DFT results

orthorhombic C6H11NO2 (No. 33), pressure: 4 GPa
functional: rVV10
remark: doubtful
directional harmonic mean hole mass ⟨1/mh*⟩⁻¹: 1.853 m_0